Calculated properties

A F–Si defect pair (F_{O}–Si_{Hf}) in m-HfO2 (charge 0, spin 1/2, on the O site with 3 Hf at a mean 2.08 Å, about C1 symmetry, nucleus: O with 1 Si at 1.72 Å and 3 Hf at 2.19 to 2.37 Å, 1.72 Å from the atom with the most spin) was studied in PBEsol on HSE06 geometries, where its ¹⁷O isotropic hyperfine coupling constant equals -44.6 MHz, its anisotropic ¹⁷O hyperfine coupling constant b (A∥ = a + 2b) equals -5.71 MHz, its quadrupolar coupling constant χ of oxygen-17 equals -2.84 MHz and its spin-up minus spin-down electron count in the atom's Voronoi cell equals 0.041 electrons.

A N–Si defect pair (N_{O}–Si_{Ge}) in rutile GeO2 (charge 0, spin 1/2, about C2v symmetry, nucleus: O with 1 Si at 1.80 Å and 2 Ge at 1.89 to 1.93 Å, 2.58 Å from the atom with the most spin, mean of 4 alike) was studied in HSE06 hybrid DFT, where its ¹⁷O isotropic hyperfine coupling constant equals -3.70 MHz, its anisotropic ¹⁷O hyperfine coupling constant b (A∥ = a + 2b) equals -3.13 MHz, its quadrupolar coupling constant χ of oxygen-17 equals 7.47 MHz, its EFG asymmetry (Vxx − Vyy)/Vzz equals 0.08, its spin-up minus spin-down electron count in the atom's Voronoi cell equals 0.015 electrons and its atomic s spin population ρs (PAW sphere) equals 0.001 electrons.

Within r2SCAN on HSE06 geometries, N on O's site next to interstitial Cu in α-Al2O3 (R-3c) (charge -1, spin 1/2, about C1 symmetry, nucleus: O with 4 Al at 1.87 to 1.99 Å, 1.91 Å from the atom with the most spin) (remark: this charge is never the stable one; in a test radical the isotropic part was over 25% off the all-electron value) is found to have a ¹⁷O isotropic hyperfine coupling constant of -25.4 MHz and an anisotropic ¹⁷O hyperfine coupling constant b (A∥ = a + 2b) of -1.92 MHz.

A vacant Zr site (Va_{Zr}) in O4SiZr (I4_1/amd) (charge -1, spin 1/2, about C1 symmetry, nucleus: O with 1 Si at 1.61 Å and 2 Zr at 2.14 to 2.29 Å, 2.75 Å from the atom with the most spin) was studied in PBEsol on HSE06 geometries (remark: this charge is never the stable one; the state is in doubt), where its ¹⁷O isotropic hyperfine coupling constant equals -0.35 MHz, its anisotropic ¹⁷O hyperfine coupling constant b (A∥ = a + 2b) equals -5.98 MHz, its quadrupolar coupling constant χ of oxygen-17 equals -2.19 MHz and its spin-up minus spin-down electron count in the atom's Voronoi cell equals 0.035 electrons.

Within PBEsol on HSE06 geometries, a Fe–S defect pair (Fe_{Ga}–S_{O}) in monoclinic Ga2O3 (charge +2, spin 5/2, on the O site with 3 Ga at a mean 1.91 Å and the Ga site with 6 O at a mean 2.00 Å, about C1 symmetry, nucleus: O with 3 Ga at 1.89 to 2.07 Å and 1 Fe at 2.10 Å, 2.1 Å from the atom with the most spin) is found to have a ¹⁷O isotropic hyperfine coupling constant of -9.31 MHz, an anisotropic ¹⁷O hyperfine coupling constant b (A∥ = a + 2b) of -2.18 MHz, a quadrupolar coupling constant χ of oxygen-17 of -2.25 MHz and a spin-up minus spin-down electron count in the atom's Voronoi cell of 0.090 electrons.

Within DD-PBE0 on HSE06 geometries, a Sn-on-Y substitution (Sn_{Y}) in bixbyite O3Y2 (charge -2, spin 1/2, on the Y site with 6 O at a mean 2.28 Å, about C3 symmetry, nucleus: O with 3 Y at 2.16 to 2.26 Å, 2.84 Å from the atom with the most spin, mean of 3 alike) (remark: this charge is never the stable one) is found to have a ¹⁷O isotropic hyperfine coupling constant of -25.5 MHz, an anisotropic ¹⁷O hyperfine coupling constant b (A∥ = a + 2b) of -4.18 MHz, a quadrupolar coupling constant χ of oxygen-17 of -1.50 MHz and a spin-up minus spin-down electron count in the atom's Voronoi cell of 0.042 electrons.

An Al–N defect pair (Al_{Zr}–N_{O}) in ordered Hf0.5Zr0.5O2 (Pc) (polar orthorhombic phase, Hf and Zr in alternate (001) planes, charge +3, spin 1/2, on the O site with 1 Hf and 2 Zr at a mean 2.11 Å, about C1 symmetry, nucleus: O with 1 Al at 1.90 Å, 1 Zr at 2.16 Å and 2 Hf at 2.22 to 2.27 Å, 2.59 Å from the atom with the most spin) was studied in DD-PBE0 on HSE06 geometries, where its ¹⁷O isotropic hyperfine coupling constant equals -0.58 MHz, its anisotropic ¹⁷O hyperfine coupling constant b (A∥ = a + 2b) equals -2.12 MHz, its quadrupolar coupling constant χ of oxygen-17 equals -2.04 MHz and its spin-up minus spin-down electron count in the atom's Voronoi cell equals 0.011 electrons.

Within HSE06 hybrid DFT, a F–Y defect pair (F_{O}–Y_{Hf}) in hafnon (HfO4Si) (charge +1, spin 1/2, about Cs symmetry, nucleus: O with 1 Si at 1.69 Å, 1 Hf at 2.27 Å and 1 Y at 2.45 Å, with the most spin) is found to have a ¹⁷O isotropic hyperfine coupling constant of -45.2 MHz, an anisotropic ¹⁷O hyperfine coupling constant b (A∥ = a + 2b) of -109 MHz, a quadrupolar coupling constant χ of oxygen-17 of -11.8 MHz, an EFG asymmetry (Vxx − Vyy)/Vzz of 0.63, a spin-up minus spin-down electron count in the atom's Voronoi cell of 0.711 electrons and an atomic s spin population ρs (PAW sphere) of 0.011 electrons.

Within HSE06 hybrid DFT, a N–Nb defect pair (N_{O}–Nb_{Zr}) in monoclinic O2Zr (charge +1, spin 1/2, on the O site with 3 Zr at a mean 2.09 Å, about C1 symmetry, nucleus: O with 1 Nb at 1.91 Å and 2 Zr at 2.18 to 2.26 Å, 2.66 Å from the atom with the most spin) (remark: this charge is never the stable one) is found to have a ¹⁷O isotropic hyperfine coupling constant of -15.1 MHz, an anisotropic ¹⁷O hyperfine coupling constant b (A∥ = a + 2b) of -11.0 MHz, a spin-up minus spin-down electron count in the atom's Voronoi cell of 0.066 electrons, an atomic s spin population ρs (PAW sphere) of 0.002 electrons and a p-orbital spin population in the atom's PAW sphere of 0.057 electrons.

A Tc-on-Mg substitution (Tc_{Mg}) in MgO (Fm-3m) (charge +1, spin 1, about D4h symmetry, nucleus: O with 6 Mg at 2.07 to 2.12 Å, 4.69 Å from the atom with the most spin, mean of 16 alike) was studied in PBEsol on HSE06 geometries, where its ¹⁷O isotropic hyperfine coupling constant equals -0.29 MHz, its anisotropic ¹⁷O hyperfine coupling constant b (A∥ = a + 2b) equals -0.18 MHz, its quadrupolar coupling constant χ of oxygen-17 equals -0.11 MHz and its spin-up minus spin-down electron count in the atom's Voronoi cell equals 0.001 electrons.

A S–O defect pair (S_{O}–O_{i}) in quartz (O2Si) (P3_221) (charge +1, spin 1/2, about C1 symmetry, nucleus: O with 2 Si at 1.61 to 1.62 Å, 2.98 Å from the atom with the most spin) was studied in PBEsol on HSE06 geometries, where its ¹⁷O isotropic hyperfine coupling constant equals -5.25 MHz, its anisotropic ¹⁷O hyperfine coupling constant b (A∥ = a + 2b) equals -3.96 MHz, its quadrupolar coupling constant χ of oxygen-17 equals -4.99 MHz and its spin-up minus spin-down electron count in the atom's Voronoi cell equals 0.025 electrons.

Within PBEsol on HSE06 geometries, an Ag–Sn defect pair (Ag_{Zn}–Sn_{Zn}) in wurtzite OZn (P6_3mc) (charge +2, spin 1/2, about C1 symmetry, nucleus: O with 2 Zn at 1.95 to 1.99 Å, 1 Ag at 2.08 Å and 1 Sn at 2.15 Å, 2.08 Å from the atom with the most spin) is found to have a ¹⁷O isotropic hyperfine coupling constant of -6.83 MHz, an anisotropic ¹⁷O hyperfine coupling constant b (A∥ = a + 2b) of -13.1 MHz, a quadrupolar coupling constant χ of oxygen-17 of -0.67 MHz and a spin-up minus spin-down electron count in the atom's Voronoi cell of 0.081 electrons.